Computed values

We ran rev-vdW-DF2//r2SCAN+rVV10 on the removal of one surface atom as WBr5(g) on initially unpassivated tungsten (110) surface with bromine adsorbed to an areal density of 7.1 atoms/nm² (0.85 nm² cell) (remark: not checked against measurements; an upper bound) and found that its ΔE_rem (minimum over sites found, any ligands supplied by the surface) is 10.79 eV.
We ran RPBE//r2SCAN+rVV10 on the removal of one surface atom as RhI3(g) on initially bare Rh(111), after adsorbing 8.0 I per nm² (0.75 nm² cell) (remark: not checked against measurements; an upper bound; r2SCAN+rVV10's magnetism here may be an artefact) and found that its ΔE_rem (minimum over sites found, any ligands supplied by the surface) is 1.27 eV.
When the removal of one surface atom as H2O(g) on SrO-terminated, hydroxylated and reconstructed tetragonal SrTiO₃(001) surface with two-Sr-bridging OH and lattice OH, after uptake of 1.7 HF per nm² (1.21 nm² cell) is calculated with rev-vdW-DF2//r2SCAN+rVV10 (remark: not checked against measurements; an upper bound), the ΔE_rem (minimum over sites found, any ligands supplied by the surface) is 1.09 eV.
We ran rev-vdW-DF2//r2SCAN+rVV10 on the removal of one surface atom as NiO(g) on O-adsorbed NiSi(010) (0.9 atoms/nm² on the bare surface, Pnma setting with b shortest) (1.13 nm² cell) (remark: not checked against measurements; a rebuilt layer, which a real surface needn't reach; an upper bound; the starting surface has a lower form) and found that its ΔE_rem (minimum over sites found, any ligands supplied by the surface) is 7.36 eV.
When the removal of one surface atom as Ag(g) on initially unpassivated silver (111) surface with bromine adsorbed to an areal density of 10.4 atoms/nm² (0.86 nm² cell) is calculated with RPBE//r2SCAN+rVV10 (remark: not checked against measurements; a rebuilt layer, which a real surface needn't reach; an upper bound), the ΔE_rem (minimum over sites found, any ligands supplied by the surface) is 3.08 eV.
We ran RPBE//r2SCAN+rVV10 on the removal of one surface atom as SiF4(g) on initially bare α-quartz SiO2(0001), closed by siloxane bridges, after replacing 1.4 O per nm² by 2 F each (1.44 nm² cell) (remark: not checked against measurements; an upper bound) and found that its ΔE_rem (minimum over sites found, any ligands supplied by the surface) is 4.50 eV.
We ran r2SCAN+rVV10 on the removal of one surface atom as SiS(g) on initially bare Si-Co-Si-trilayer-terminated CoSi₂(111) after adsorption of 0.9 S per nm² (1.10 nm² cell) (remark: not checked against measurements; an upper bound) and found that its ΔE_rem (minimum over sites found, any ligands supplied by the surface) is 4.39 eV.
When the removal of one surface atom as NbH(g) on NbN (100) surface, bare before adsorption, with 2.6 × 10¹⁴ H atoms/cm² adsorbed (0.78 nm² cell) is calculated with RPBE//r2SCAN+rVV10 (remark: not checked against measurements; an upper bound), the ΔE_rem (minimum over sites found, any ligands supplied by the surface) is 7.25 eV.